Calculated properties

Within r2SCAN meta-GGA, Ge at the Σ11 (113)[1-10] symmetric tilt grain boundary of fcc Rh (solute swapped for a Rh atom 2.3 Å from the plane of the boundary, one per 0.84 nm² of boundary area) (remark: this method missed its lab check) is found to have a segregation energy from a substitutional site in bulk Rh (negative if bound) of 0.06 eV.
Within r²SCAN ΔSCF on r²SCAN+rVV10 geometries, a C atom (in a molecule with no bond to the surface; bonded to 3 H and C; one of 6 alike) of intact adsorbed SiH2(NHtBu)2 on hydroxylated α-Al2O3(0001) (15.3 bridging OH/nm²) (coverage = 0.73/nm2) (remark: its lab check passed, but had no case like this) is found to have a core-level C 1s binding energy (from the vacuum level of the adsorbate-free surface, calibrated to one measured line) of 289.42 eV.
Within rev-vdW-DF2, the reaction CH3CH2I* → C2H5* + I* on Ru(0001) precovered with 2.5 acac per nm² (1.59 nm² cell, acac: acetylacetonate) (remark: not checked against measurements) is found to have a reaction energy (each species adsorbed separately) of -0.76 eV.
Within r²SCAN on r²SCAN+rVV10 geometries, reacted SiH2(NMe2)2 (split into C4H12N2Si (on Ir and O), H (on O) and H (on Ir)) on Ir(111) with a quarter monolayer of O adsorbed at fcc hollows in a (2×2) pattern (coverage = 0.98/nm2) (remark: other products may be lower) is found to have a work function with the adsorbate of 4.22 eV.
Within r2SCAN meta-GGA, antipolar orthorhombic (Pbca) ZrO2 with uncompensated vacancies on 1.56% of the O sites (clamped to the polar phase's (001) plane at -2% biaxial strain, in its own lowest orientation, Zr32O63 cell) (remark: not checked against measurements) is found to have a shortest edge of the pseudocubic cell of 4.971 Å, a middle edge of the pseudocubic cell of 5.178 Å and a longest edge of the pseudocubic cell of 5.273 Å.
Within r²SCAN+rVV10, Al/Nb co-substituted Pca2₁ HfO2 (Al on 6.25% of cation sites, Nb on 6.25% of cation sites) (lattice-matched to the polar phase's (001) plane under +2% biaxial strain, own minimum-energy orientation, cation disorder from a single Hf28Al2Nb2O64 SQS) (remark: not checked against measurements) is found to have an energy relative to the monoclinic film of 57.9 meV per formula unit.
Within r²SCAN+rVV10, isolated Pb atom on free-standing monolayer 1H-MoS2 with one Nb-for-Mo substitution (landing site, 81 atoms in the sheet supercell) is found to have a highest filled level relative to the vacuum (on the atom's side) of -4.67 eV and a lowest empty level relative to the vacuum (on the atom's side) of -3.86 eV.
Within r²SCAN+rVV10, the reaction Nb-O + NH3 → Nb-NH2 + H-O of one molecule with one Nb-O bond in amorphous Nb2O5 (at one 1.84 Å bond picked for a low transition state, with the attacked Nb bonded to 5 O, and the leaving O to 2 Nb at an angle of 132° to the bond, in the product) (remark: a learned potential made the glass; other bonds change too) is found to have a Bader charge of the attacked Nb of 2.80 e, a Bader charge of the leaving O of -1.24 e, a Bader charge of the molecule's N of -1.34 e and a Bader charge of the transferred H of 0.69 e.
Within HSE06-D3(BJ)//r²SCAN+rVV10, the etch step (*Ge)(*GeH)2GeH + F(g) → (*Ge)(*GeH)2Ge• + HF(g) (F• taking H) on Ge(110):H with one H per top Ge (periodic surface cell, 1.36 nm² in area) (remark: not checked against measurements) is found to have a reaction energy (from the separated reactants to the separated products) of -2.80 eV, a reaction energy (from the separated reactants to the adsorbed products, before desorption) of -2.99 eV and a desorption energy of the gaseous product of 0.19 eV.
the reactant complex of the gas-phase reaction HfCp2Cl2 + cyclo[OSiH2OSiH2OSiH2] → Hf(OSiH2OSiH2OSiH2(cyclo[CHCHCHCHCH]))CpCl2 (singlet; second reactant: a molecular model of a siloxane ring of three Si; surface modeled: silica) was studied in r²SCAN-D4//ωB97X-D3(BJ) (remark: not checked against measurements), where its enthalpy at 298 K relative to the separated reactants equals -21.5 kJ/mol.
Within r²SCAN ΔSCF, substitutional Be complexed with substitutional O in cubic C (Fd-3m, No. 227) (charge -2, atom: O with 2 C at 1.43 Å and 1 Be at 1.59 Å, part of the defect) (remark: such values missed their lab check; one k-point can split like atoms by about 0.3 eV) is found to have a core-level O 1s binding-energy shift (relative to interstitial O at charge 0) of -0.74 eV, an initial-state part of the O 1s shift (relative to interstitial O at charge 0) of 0.02 eV and a final-state (screening) part of the O 1s shift (relative to interstitial O at charge 0) of -0.76 eV.
Within r²SCAN+rVV10, layered hexagonal (held flat) AlN with Zn on 16.7% of the cation sites and Ti on 16.7% of the cation sites (clamped to the wurtzite phase's (0001) plane at +2% biaxial strain, one quasi-random Al32Zn8Ti8N48 cell) is found to have a volume per cation site of 19.86 Å³, a c/a ratio of 1.365 and a mean in-plane stress (positive if tensile) of -16.5 GPa.
An ordered monolayer of the carboxylic acid C5H10O2 (R-COOH → RCOO* + ½ H2, R = butyl) on clean Pt(111) (molecules packed at 5 per nm², 1 to a cell) was studied in rev-vdW-DF2 (remark: not checked against measurements), where its reaction energy per molecule (from the uncoated surface and the gas, negative if favourable) equals -0.52 eV, its reaction energy per area (from the uncoated surface and the gas, negative if favourable) equals -2.6 eV/nm² and its work function of the uncoated surface equals 5.99 eV.
Li at the Zn position complexed with Sn at the Ga position in monoclinic Ga1 In1 O4 Zn1 (P2/m, No. 10) (Ga and Zn ordered in rows, charge +1, spin 1/2, about C1 symmetry, nucleus: Ga with 5 O at 1.85 to 2.12 Å, 1.97 Å from the atom with the most spin) was studied in DD-PBE0 on HSE06 geometries, where its quadrupole coupling eQVzz/h of ⁶⁹Ga equals 22.8 MHz and its net spin on the atom (in its Voronoi cell) equals -0.010 electrons.
Within B2GP-PLYP-D3(BJ)//ωB97X-D3(BJ), the gas-phase dissociative ionization e⁻ + V(O)Et3 → V(O)Et2 + C2H5⁺ + 2 e⁻ (remark: not checked against measurements) is found to have a thermochemical threshold energy at 0 K of 10.47 eV.
Y substituting for Zr in amorphous Cu50Zr50 (average over sites) was studied in PBEsol on r²SCAN geometries (remark: not checked against measurements; a learned potential made the glass; only 1 site gave a value), where its substitution energy (against bulk Y and bulk Zr) equals 0.18 eV.